DFT results

At the HSE06 ΔSCF on r2SCAN geometries level, an oxygen divacancy in HfZrO₄ (HZO) [Pc, No. 7] (polar orthorhombic phase, Hf and Zr in alternate (001) planes, charge +2, on the O site with 2 Hf at 2.04 to 2.13 Å and 1 Zr at 2.17 Å and the O site with 2 Hf at 2.12 to 2.24 Å and 2 Zr at 2.15 to 2.26 Å, atom: Zr with 6 O at 2.04 to 2.24 Å, 2.2 Å from the defect) (remark: such values missed their lab check, which had only other elements) shows a ΔEB(Zr 3d) relative to the perfect crystal of -1.08 eV.

At the HSE06 ΔSCF level, a Zr atom (bonded to 7 O at 2.02 to 2.28 Å; 3.0 Å from the defect's centre; 3.2 Å into the amorphous ZrO2 from the interface) at an O vacancy (charge +2; 1.7 Å into the amorphous ZrO2 from the interface) in a stack of amorphous Al₂O₃ capped with amorphous ZrO₂ (remark: atoms' shifts narrowly missed their lab check; one small model of the interface; includes a wider rearrangement of the stack) shows a zirconium 3d binding energy minus its average over the interior of the amorphous ZrO₂ lacking the defect of 0.54 eV.

According to r2SCAN ΔSCF on HSE06 geometries, a Zr atom (bonded to 6 O at 1.99 to 2.20 Å; 2.4 Å from the defect's centre; 3.8 Å into the orthorhombic Hf0.5Zr0.5O2 from the interface) at an O vacancy (charge +2; 3.0 Å into the orthorhombic Hf0.5Zr0.5O2 from the interface) in a stack of layer of (100)-oriented o-Hf₀.₅Zr₀.₅O₂ with an amorphous SiO₂ underlayer (remark: atoms' shifts narrowly missed their lab check; one small model of the interface; the alloy is an ordered stand-in) has a core-level Zr 3d binding-energy shift (relative to the mean line inside the orthorhombic Hf0.5Zr0.5O2 without the defect) of 0.31 eV.

At the HSE06 ΔSCF on r2SCAN geometries level, fluorine substituting for oxygen next to carbon substituting for oxygen in baddeleyite (zirconium dioxide) (charge -1, on the O site with 4 Zr at 2.15 to 2.27 Å and the O site with 3 Zr at 2.05 to 2.16 Å, atom: Zr with 5 O at 2.08 to 2.29 Å, 1 C at 2.12 Å and 1 F at 2.35 Å, 2.1 Å from the defect) (remark: such values missed their lab check, which had only other elements) shows a ΔEB(Zr 3d) relative to the perfect crystal of -1.24 eV.

At the PBEsol ΔSCF on r2SCAN geometries level, a Zr atom (bonded to 8 O at 2.00 to 2.63 Å; bonded to the added O; 3.4 Å into the monoclinic ZrO2(010) from the electrode's outer plane) at interstitial O (1.8 Å into the monoclinic ZrO2(010) from the electrode's outer plane) in a stack of stack of ZrO₂ (monoclinic, (010) orientation) between TiN(001) electrodes with its oxygen content raised by 5.5 atoms/nm² (remark: atoms' shifts narrowly missed their lab check; one small model of the interface; includes a wider rearrangement of the stack; without the defect, a final state screened by an electron from the metal, up to 1 eV under the poorly screened one) shows a Zr 3d core-level shift relative to the same atom in the defect-free structure of 0.12 eV, an initial-state Zr 3d binding energy shift relative to the same atom in the defect-free structure of 0.03 eV and a core-hole screening contribution to the Zr 3d shift with respect to the same atom in the absence of the defect of 0.09 eV.

According to PBEsol ΔSCF on r2SCAN geometries, zirconium substituting for indium next to nitrogen substituting for oxygen in c-indium(III) oxide (charge 0, on the In site with 6 O at 2.13 to 2.23 Å, atom: Zr with 1 N at 2.07 Å and 5 O at 2.09 to 2.24 Å, part of the defect) (remark: such values missed their lab check, which had only other elements) has a Zr 3d core-level binding energy shift relative to substitutional Zr on the In site in charge state +1 of -0.84 eV.